First-principles data

trigonal InAgAu2Co (P3m1) was studied in PET-OMat-S (machine-learned potential), where its modulus of rigidity (Hill average) equals 15.56 GPa, its Young's modulus (Voigt–Reuss–Hill average) equals 44.14 GPa, its elastic modulus C11 equals 114.7 GPa, its elastic modulus C12 equals 93.60 GPa, its elastic modulus C13 equals 64.01 GPa and its elastic modulus C33 equals 135.7 GPa.
Within r²SCAN+rVV10, chalcopyrite CdSiAs2 (+4.5% shear strain between [110] and [001]) is found to have a strain energy Es of 7.096 meV atom⁻¹ and a shear stress τ of 2.129 GPa.
Within r2SCAN, trigonal Bi6Ga5In (P3m1) (-2% biaxial strain in the (0001) plane) (remark: doubtful: differences from other cells or methods may come from unequal k-meshes, smearings or other settings; without LO-TO splitting) is found to have a highest optical phonon frequency at Γ of 184 cm-1.
triclinic ZnK3F6 (P-1) (+3% biaxial strain in the (001) plane) was studied in HSE06, where its V/N equals 17.0 Å³/atom.
NaMgAsO4 (I-4) was studied in r2SCAN, where its V/N equals 15.1 Å³/atom.
Within PBEsol on HSE06 bands + SOC, GaAlBAs3 (P3m1) (-3% biaxial strain in the (0001) plane) is found to have a directionally averaged electron mobility at 300 K of 298.1 cm² V⁻¹ s⁻¹, an electron mobility (strain-plane average, 300 K) of 221.3 cm² V⁻¹ s⁻¹, a 300 K electron mobility, perpendicular to the plane of strain of 451.8 cm² V⁻¹ s⁻¹, a μh (300 K, directional average) of 1002 cm² V⁻¹ s⁻¹, a mean μp within the strained plane at T = 300 K of 1350 cm² V⁻¹ s⁻¹ and a μh,⊥ (⊥ to strained plane, T = 300 K) of 307.0 cm² V⁻¹ s⁻¹.
Within r²SCAN+D3(BJ), Sr2ZnO3 (Pnma) is found to have an average electron effective mass of 0.34 m0.
cubic NbO (Pm-3m) (-0.5% uniaxial strain along [111]) was studied in LAK, where its density of states within about 0.2 eV of the Fermi energy equals 0.331 states/eV per atom, its strain energy Es equals 0.354 meV atom⁻¹ and its σ (uniaxial, tension positive) equals -1.474 GPa.
trigonal ZrLiRbF6 (P312) was studied in PBE0+SOC, where its computed Eg equals 10.16 eV.
Within PET-OMat-S (machine-learned potential), tetragonal NbLaGe (P4/nmm) is found to have an enthalpy of formation of -0.56 eV/atom.
Within PBEsol, cubic ZrC (-1% uniaxial strain along [111]) is found to have a density of states within about 0.2 eV of the Fermi energy of 0.152 states/eV per atom, a mean magnitude of the group velocity on the Fermi surface of 5.477 10⁵ m/s, a strain energy Es of 1.528 meV atom⁻¹ and a σ (uniaxial, tension positive) of -3.866 GPa.
rhombohedral Zn4CaS4Se (R3m) was studied in PET-OMAD-S+D3(BJ) (machine-learned potential), where its V/N equals 21.0 Å³/atom.